## amorphous InGaZnO₄ (a-InGaZnO₄), H atom (neighbours Zn at 1.85 Å (which has 4 O); nearest O at 2.37 and 2.59 Å) with the most spin in its sphere at interstitial H (charge 0; as H on metal; nearest metals Zn at 1.9 Å, In at 2.7 Å, Ga at 2.9 Å, Ga at 3.2 Å and In at 3.2 Å)
LAK on r²SCAN geometries results
remark: a learned potential made the glass; the structure isn't a minimum in HSE06; this form is never the stable one in HSE06
isotropic hyperfine coupling a_iso(¹H): 1099 MHz
weakest principal hyperfine coupling to the hydrogen-1 nucleus: 1094 MHz
¹H hyperfine interaction along the principal axis of second-strongest coupling: 1100 MHz
¹H hyperfine coupling tensor principal component (largest in magnitude): 1102 MHz